Compound  Space group  System  Theory  Remark  Result
CH2NH* fragmentation step giving CH2* + NH* on an Ru(10-15) slab  -  -  harmonic transition-state theory on rev-vdW-DF2  this method missed its lab check on barriers  decadic logarithm of the forward rate coefficient in s⁻¹ at 200 °C 1.3; decadic logarithm of the forward rate coefficient in s⁻¹ at 300 °C 3.4; decadic logarithm of the forward rate coefficient in s⁻¹ at 400 °C 4.9; log10 of the reverse reaction rate per site in s⁻¹ at unit coverages and 300 °C -1.3; log10 of the reaction probability per incident gas molecule at 300 °C 0.0
the gas-phase dissociative ionization e⁻ + SnH2Cl2 → SnH2Cl + Cl⁺ + 2 e⁻  -  -  r²SCAN-D4//ωB97X-D3(BJ)  not checked against measurements  thermochemical onset at 0 K 16.87 eV
amorphous WO3 with an OH density of 4.1 nm⁻², as a model of native W oxide  -  reaction O-H* + Ru(tmm)(CO)3 → O-Ru(CO)3(tmm·H)* (Ru(tmm)(CO)3 = tricarbonyl(trimethylenemethane)ruthenium) at a full inhibitor layer of trimethoxy(propyl)silane (bound by Si(nPr)(OMe)3 + H* → SiC5H13O2* + CH4O; 2.0 per nm²), 1.46 nm² supercell, gas pressure 10 Pa  transition-state theory on HSE06-D3(BJ)//r²SCAN+rVV10  not checked against measurements; a structure isn't fully relaxed; an upper limit; from a constrained structure, not a true saddle; one patch of a glass that a learned potential made; other bonds change too; the true top may be higher; with estimated vibrations  Arrhenius Ea of the reaction from the adsorbed state at 250 °C 1.24 eV; log10 of the forward rate constant from the adsorbed state (s⁻¹) at 250 °C 1.1; log10 of the reaction probability per impingement at T = 250 °C -11.9
single Pb atom on free-standing pristine h-BN monolayer  -  -  r²SCAN+rVV10  this method missed its lab check  depth of the deepest binding site below the free-atom energy (positive if bound) 0.53 eV; transition-state energy relative to the isolated atom, for passage through the sheet 10.22 eV; most favorable site energy measured from bulk lead 2.57 eV; energy relative to bulk Pb at the transition state for passing through 13.32 eV
sixth transition state in the aqueous cleavage of the Si-N bond of Si(NH2)F2-N(SiH3)2 (a cluster model of silicon nitride) by water (helped by H3PO4)  -  3 further explicit waters, etchant at 1 mol/L, associative path; at this point: Si-N breaks  ωB97M-V/SMD//B3LYP-D4  -  Wiberg bond order between the central Si and the leaving N 0.12; q_IAO(central Si) 2.01 e; IAO partial charge of the leaving nitrogen atom -1.17 e
θ-Al2O3  C2/m  interstitial H, charge 0, spin 1/2, about Cs symmetry, nucleus: O with 3 Al at 1.76 to 1.83 Å, 2.46 Å from the atom with the most spin  DD-PBE0 on HSE06 geometries  this charge is never the stable one  ¹⁷O hyperfine coupling (Axx + Ayy + Azz)/3 -32.9 MHz; oxygen-17 anisotropic hyperfine constant b, defined by A∥ = a + 2b -6.96 MHz; ¹⁷O NQCC 3.61 MHz; net unpaired spin inside the atomic Voronoi polyhedron 0.040 electrons
gaseous Cr(acac)2  -  name: bis(acetylacetonato)chromium  ωB97M-V//ωB97X-D3(BJ)  not checked against measurements; spin-contaminated  adiabatic electron affinity Eea 0.09 eV; VDE of the anion 0.36 eV
Σ11 (110) twist grain boundary in bcc Mo  -  -  RPBE  not checked against measurements  work of separation of the interface 4.31 J/m2
OH-terminated Cu2O(100) (5.6 bridging groups per nm², a model for native Cu oxide) relative to OH-terminated amorphous SiO2 (4.1 groups per nm²)  -  initial uptake of MoCl5 after the inhibitor bis(dimethylamino)dimethylsilane (100 Pa; a full layer wherever it stays), under 10 Pa of precursor  transition-state theory on HSE06-D3(BJ)//r²SCAN+rVV10 (no better than guessing on published processes)  r2SCAN+rVV10 missed its lab check on sticking probabilities; first steps on ideal surfaces, not a film's selectivity; one patch of a glass that a learned potential made; the slab has a lower form; this approach missed its lab check on selectivity; uptake on oxidised Cu may be too high  log₁₀ of the uptake selectivity ratio, oxidized Cu over SiO2, at 250 °C 8.8
aqueous-phase ligand substitution step [Zn(H2O)6]²⁺ + CH4N2S ⇄ [Zn(CH4N2S)(H2O)5]²⁺ + H2O  -  ligand, in any protonation state: thiourea  ωB97M-V/SMD//B3LYP-D4 with 12 explicit outer waters  this method missed its lab check; the method's mean absolute error on like measurements is 1.8 log units; a structure keeps a stray imaginary mode  log10 of the stability constant at 25 °C -0.8; ΔrG⦵(25 °C) 4.7 kJ mol⁻¹
V_Si near the interface of Si0.75Ge0.25 grown pseudomorphically on Si(001)  -  d_int = 7.6 Å in Si0.75Ge0.25 (interface #1), 1NN shell: 1 Ge, 3 Si  HSE  one site in one model; this method missed its lab check  (-1/-2) charge transition level above the Si VBM 1.01 eV; energy from the -1/-2 defect level up to the conduction band minimum of silicon 0.12 eV
adsorbed NHN on Hf/N-terminated HfN(100)  -  -  RPBE//rev-vdW-DF2  the same calculation in rev-vdW-DF2 missed its lab check; the program warned about an electronic state  formation energy w.r.t. NH3(g) + H2(g) 1.47 eV
α-Ti  -  Cd_Ti  r²SCAN  the same calculation in PBEsol missed its lab check  defect relaxation volume 2.5 Å3; formation energy sensitivity to equibiaxial tensile strain in the (001) plane, ∂E_form/∂ε 9 meV/%; dE_f/dε (uniaxial stress ∥ [100], tensile ε > 0) 3 meV/%
6-atom nickel nucleus on the clean ZrN(100) surface  -  lowest-lying isomer found, unreacted with the support  RPBE  the same calculation in r2SCAN+rVV10 missed its lab check; a much lower form may have been missed; the program warned about an electronic state; a cluster changed between flat and heaped in this method; the flat form isn't level  Eb/n relative to isolated adatoms (positive = attractive) 0.70 eV; energy to remove one atom from the cluster as an isolated adatom 0.84 eV; energy per atom above the bulk-metal reference 0.69 eV; binding energy per atom relative to free atoms (positive = bound) 3.45 eV; fragmentation energy, N → 4 + 2 atoms, both fragments adsorbed 1.12 eV; fragmentation energy, N → 3 + 3 atoms, both fragments adsorbed 1.63 eV
an adatom of W on free-standing monolayer 2H-MoSe2  -  -  HSE  the same atoms are lower as another defect; such sites, shapes and spins missed their lab check  W height above the top atomic layer in charge state +1 0.03 Å; QB(W) at q = +1 0.80 e; distance from W to the nearest Mo atom, charge state q = 0 2.30 Å; QB(W) at q = 0 0.78 e; spin magnetic moment per supercell, charge state -1 1 μ_B; distance from W to the nearest Mo atom, charge state q = -1 2.27 Å
Rh_3 on the (101) surface of α-cristobalite SiO2 bearing 4.9 F atoms per nm²  -  lowest-lying isomer found, unreacted with the support  r²SCAN+rVV10  this method missed its lab check; an atom lies within the surface; rests on an intact structure that is metastable against reacting with the surface; the flat form isn't level  Eb/n relative to isolated adatoms (positive = attractive) 1.33 eV; energy to remove one atom from the cluster as an isolated adatom 2.68 eV
interstitial C at the asymmetric 35.4° grain boundary (1 -4 1)/(-11 -4 5) (Σ27) in fcc Rh  -  site ranked 67 of 129 from the most stable by a learned potential, 1.09 solute atoms per nm²  PBEsol + Landauer transport  the same calculation in r2SCAN missed its lab check on pure metals' clean boundaries  impurity-induced excess boundary resistance (resistance × area) 0.009 fΩ m²; resistance–area product (RA) 0.465 fΩ m²; R̄ (incident from (1 -4 1) grain) 52.3 %; R̄ (incident from (-11 -4 5) grain) 51.9 %; G/A (Landauer) 1.120 ×10¹⁵ S/m²
non-crystalline TiO2 with 4.1 surface OH groups per square nanometer  -  TiCl4 adsorbed on a full inhibitor layer of bis(dimethylamino)dimethylsilane (bound by SiMe2(NMe2)2 + H* → SiC4H12N* + C2H7N; 2.0 per nm²), 1.46 nm² supercell  transition-state theory on rev-vdW-DF2//r²SCAN+rVV10  not checked against measurements; one patch of a glass that a learned potential made; with estimated vibrations  Ea(molecular desorption, 250 °C) in the Arrhenius rate law 0.38 eV; base-10 logarithm of the rate constant for desorption of the intact molecule in s⁻¹ at 150 °C 11.6; base-10 logarithm of the rate constant for desorption of the intact molecule in s⁻¹ at 250 °C 12.5; base-10 logarithm of the rate constant for desorption of the intact molecule in s⁻¹ at 350 °C 13.1
bare TiN(100) surface  -  (cyclopentadienyl)trimethoxohafnium adsorbed, 1.16 nm² supercell  RPBE//r²SCAN+rVV10  not checked against measurements; crowded by its periodic images  molecular E_ads, negative for exothermic adsorption -0.21 eV
SiHN(C(CH3)(NCH3))(CH3)(ads) on Cu(111)  -  -  rev-vdW-DF2  this method missed its lab check  ΔE_form (ref. CH4(g), NH3(g), SiH4(g), H2(g)) 3.38 eV
gaseous NF2Br  -  name: bromodifluoroamine  ωB97M-V//ωB97X-D3(BJ)  not checked against measurements  adiabatic IP 10.79 eV; vertical electron affinity 0.51 eV; adiabatic electron affinity (anion is a weakly bound complex of fragments) 2.46 eV
elementary step cyclo[CH2CH2CH2CH2CH2]_ads → cyclo[CH2CH2CH2CH2CH]_ads + H_ads at the Si-terminated NiSi2(111) surface  -  -  optB88-vdW//rev-vdW-DF2  not checked against measurements  reaction energy relative to isolated adsorbed species, without coadsorbate interactions -0.42 eV
WC  #187  substrate-free layer, 2.41 nm thick, parallel to the (0001) plane, 17 atomic layers, W-terminated on both sides, T = 300 K, transport along [11-20], projected onto atomic spheres  r²SCAN  -  fraction of the ballistic conductance carried by layer 7 from the top (W) 6.7 %; fraction of the ballistic conductance carried by layer 8 from the top (C) 1.2 %; fraction of the ballistic conductance carried by layer 9 from the top (W) 6.8 %
amorphous SiO2 on the (-201) surface of β-Ga2O3  -  Si atom (bonded to 4 O at 1.60 to 1.63 Å; 6.0 Å into the amorphous SiO2 from the interface) in a stack  HSE  one small model of the interface  ground-state Si partial charge from intrinsic atomic orbitals 1.84 e
CHNH2_ad → CNH2_ad + H_ad on IrSi (011) (Si-terminated, axes b < a < c)  -  -  harmonic transition-state theory on optB88-vdW//rev-vdW-DF2  the same calculation in rev-vdW-DF2 missed its lab check on barriers  decadic logarithm of the forward rate coefficient in s⁻¹ at 200 °C 2.8; decadic logarithm of the forward rate coefficient in s⁻¹ at 300 °C 4.8; decadic logarithm of the forward rate coefficient in s⁻¹ at 400 °C 6.2; log10 of the reverse reaction rate per site in s⁻¹ at unit coverages and 300 °C 4.5
electron-induced dipolar dissociation of gaseous SnF3Br into F⁻ and SnF2Br⁺  -  -  CCSD(T)//ωB97X-D3(BJ)  not checked against measurements  thermochemical onset at 0 K 10.58 eV
V_N near the Si2N2O/Si(001) interface  -  depth 1.7 Å in a-Si2N2O from interface 2, site with 3 Si bonds, Fermi level at the Si valence-band maximum, referenced to N2 molecules  HISS  one site in one model; a nearby site is lower; a lower state of another sort isn't counted; not checked against measurements  defect formation energy E_f for q = +1 3.03 eV
aqueous cleavage of the Si-O bond of SiF3-OPO(OH)2 (a cluster model of phosphosilicate glass) by F⁻  -  3 added explicit waters, c(etchant) = 1 mol/L, along the associative path  LC-ωPBE-D3(BJ)/SMD//B3LYP-D4  this method missed its lab check  Gibbs energy of the fourth transition state relative to the separated reactants (Si-O breaks and 2 H transfers, 25 °C) -52.0 kJ/mol; G(product complex) − G(separated reactants) at 25 °C -79.5 kJ mol⁻¹
Al2Y  #227  yttrium atoms randomly occupying aluminum lattice sites, c = 5.9/100 per lattice site, or 9% relative to Al sites only  LDA on PBEsol geometries  -  DOS at EF 0.61 states/(eV atom)
A15 Nb3Pt  Pm-3n  r2SCAN structure  LAK  the lattice has imaginary phonons at 295 K in one or more functionals  Sharvin conductance per unit area through the (001) plane 0.540 ×10¹⁵ S/m²; Sharvin conductance per unit area through the (110) plane 0.559 ×10¹⁵ S/m²; Sharvin conductance per unit area through the (111) plane 0.570 ×10¹⁵ S/m²
Si(110) surface with all other surface sites capped by H  -  reaction NH3(g) → NH2* + H* (dissociative adsorption) at two bonded surface atoms (bare Si and bare Si), 1.25 nm² surface cell  transition-state theory on rev-vdW-DF2//r²SCAN+rVV10  r2SCAN+rVV10 missed its lab check on barriers  log10 of the gas-surface reaction rate in s⁻¹ per free site at a reactant gas pressure of 1 Torr and 600 °C 4.6; log10 of the gas-surface reaction rate in s⁻¹ per free site at a reactant gas pressure of 1 Torr and 800 °C 4.2; log10 of the gas-surface reaction rate in s⁻¹ per free site at a reactant gas pressure of 1 Torr and 1000 °C 4.0; log10 k (s⁻¹) for barrier crossing from the adsorbed state, 400 °C 6.6; log10 k (s⁻¹) for barrier crossing from the adsorbed state, 600 °C 8.1; log10 k (s⁻¹) for barrier crossing from the adsorbed state, 800 °C 9.0
hexagonal GaN  -  Sb_Ga, ground-state structure at each charge state q  HSE  not checked against measurements  (+/0) donor level above the valence band 2.75 eV; pressure coefficient of the (+1/0) transition level relative to the valence band maximum 8 meV/GPa; rate of change with pressure of EC − ET for the (+1/0) level 31 meV/GPa